{"formula": "trigonal CaGaGeH", "sg": "P3m1", "case": "(01-12) surface", "xc": "r2SCAN+rVV10", "remark": "may be polar", "specific surface energy [J/m2]": 1.02}
{"formula": "CrB-type ZrSi", "case": "(111) surface", "xc": "r2SCAN+rVV10", "specific surface energy [J/m2]": 1.83}
{"formula": "monoclinic NbMoAs2S4", "sg": "P2/m", "case": "(001) surface", "xc": "r²SCAN", "specific surface energy [J/m2]": 0.05}
{"formula": "triclinic TaSbO5", "sg": "P-1", "case": "(010) surface", "xc": "r²SCAN", "specific surface energy [J/m2]": 1.24}
{"formula": "Y2HgS4", "sg": "Fd-3m", "case": "(111) surface", "xc": "r2SCAN+rVV10", "specific surface energy [J/m2]": 0.73}
{"formula": "tetragonal Ti5AlSb2", "sg": "I4/mcm", "case": "(001) surface", "xc": "r²SCAN", "specific surface energy [J/m2]": 1.68}
{"formula": "trigonal CsCe2N3", "sg": "P-3m1", "case": "(0001) surface", "xc": "r2SCAN+rVV10", "specific surface energy [J/m2]": 0.51}
{"formula": "orthorhombic SrPd", "sg": "Cmcm", "case": "(010) surface", "xc": "r²SCAN", "specific surface energy [J/m2]": 0.45}
{"formula": "BaAu", "sg": "Cmcm", "case": "(010) surface", "xc": "GGA-PBE", "specific surface energy [J/m2]": 0.33}
{"formula": "triclinic RhSbF8", "sg": "P-1", "case": "(001) surface", "xc": "r2SCAN+rVV10", "specific surface energy [J/m2]": 0.12}
{"formula": "orthorhombic AcNiGe2", "sg": "Pmmn", "case": "(101) surface, without spin polarization", "xc": "r²SCAN", "specific surface energy [J/m2]": 1.08}
{"formula": "cubic TaTc", "sg": "Pm-3m", "case": "(100) surface", "xc": "r2SCAN+rVV10", "specific surface energy [J/m2]": 3.77}